Calculations on 2H-MoSe2 (space group P63/mmc) doped with 2.0×10²¹ cm⁻³ fluorine occupying 6.25% of the selenium sites (bulk layered material, dopants in the neutral charge state, periodically repeated, pristine-host r2SCAN+rVV10 cell, Cs (m) point symmetry at the dopant site, without SOC) with TASK on r²SCAN+rVV10 geometries (remark: not checked against measurements; another form is close in energy, and other methods may prefer it) yield a shift on doping of the fourth-lowest level into which the conduction band edge splits (majority spin) of 0.157 eV and a spectral weight of the fourth-lowest level into which the conduction band edge splits (majority spin) of 25 %.